Computed values

Cs2Sn3Br8 (C2/m) / r²SCAN+rVV10 / formation energy -1.18 eV/atom
La2Pd3Sb4Ti (No. 115), antimony-121 Mössbauer spectra / r²SCAN / mean isomer shift against InSb 0.72 mm/s
PtSr (No. 194) / r²SCAN / electrons per atom (filled shells, Pt 5d) 9.4 / band centre from the Fermi level (filled shells, Pt 5d) -2.75 eV
Cl9Cs3P2 (No. 164) / r²SCAN / r2SCAN gap without the coupling 2.18 eV
Au4Ba2MgSb3 (No. 115) / r²SCAN+rVV10 / plasma frequency 3.40 eV / rms Fermi velocity 5.74 ×10⁵ m/s / resistivity times mean free path 27.1 ×10⁻¹⁶ Ω m² / lowest plasma frequency 2.70 eV / highest plasma frequency 3.69 eV / resistivity times mean free path along best axis 22.1 ×10⁻¹⁶ Ω m²
NaPrP2S6 (P21/c) / r²SCAN / elastic constant (C46) -5.3 GPa
CuPtAsO6 (P-31c) / HSE06 / computed gap of one spin 4.21 eV
PdIn8Sn2 (C2/m) / r²SCAN / states at the Fermi level 0.39 per eV per atom
FeLiN (No. 62) / r²SCAN / largest spin moment within a sphere 2.73 μB / best other order less best altermagnet -223 meV per magnetic atom
Cl8MgNa2Pu (No. 10) / r²SCAN+rVV10 / magnetisation 0.15 T
C7H14ClNO6 (P-1) / r²SCAN+rVV10 / volume 9.0 Å³/atom
Al2S6SiSr (No. 15) / r²SCAN+rVV10 / field gradient Vzz (Sr) -5.47 ×10²¹ V/m² / field gradient's asymmetry (Sr) 0.12 / quadrupole coupling size (Sr) 40.3 MHz / highest NQR line (Sr) 6.71 MHz / field gradient Vzz (Al) -1.71 ×10²¹ V/m² / field gradient's asymmetry (Al) 0.19
KLiS4W (No. 11) / r²SCAN+rVV10 shifted to the HSE06 gap / computed onset above band gap 0.42 eV / onset of direct absorption at 10 per μm 3.03 eV / direct absorption at 589 nm 0.00 per μm / efficiency of an ideal solar cell 0.5 μm thick by direct absorption 5.9 %
ordered Ta0.5Nb0.5C (No. 160) / r²SCAN / formation energy -0.61 eV/atom
Cl8K2Pb3 (No. 12) / r²SCAN+rVV10 / distance to the next valence band 0.00 eV
Ti5Co2 (C2/c) / r²SCAN / interband ε2 (0.5 eV) 58 / interband ε2 (0.75 eV) 53 / interband ε2 (1 eV) 43 / interband ε2 (1.25 eV) 37 / interband ε2 (1.5 eV) 35 / interband ε2 (2 eV) 25
PdPt3B2 (Pm) / r²SCAN / mean Bader basin volume (Pd) 15.0 Å³ / mean Bader basin volume (Pt) 17.1 Å³ / mean Bader basin volume (B) 5.9 Å³
GeN5NbTb2 (No. 36) / r²SCAN / mean electron effective mass 0.45 m_e
Cs2F6Ru (No. 139) / r²SCAN / net magnetic moment 0.00 μB/atom
Ir4Mg3V (No. 123) / r²SCAN / mean Bader charge (Mg) 1.62 e / mean Bader charge (V) 1.38 e / mean Bader charge (Ir) -1.56 e
Ge2La (No. 65) / r²SCAN / interband ε2 (3 eV) 15 / interband ε2 (5 eV) 7.9
CaLaCoNbO6 (Pc) / r²SCAN+U / electron density of states mass 6.9 m_e / effective density of conduction states at 300 K 4.6e+20 per cm³ / distance to the next conduction band of its spin 0.00 eV / hole mass 6.3 m_e / hole density of states mass 10 m_e / effective density of valence states at 300 K 7.9e+20 per cm³
AlCuSi2Sr (No. 119) / r²SCAN / absorption of a small sphere in water (400 to 700 nm) 9.9 μm²/μm³ / absorption of a small sphere in water (700 to 1350 nm) 5.7 μm²/μm³
LaCuF5 (C2/c) / r²SCAN / formation energy -3.26 eV/atom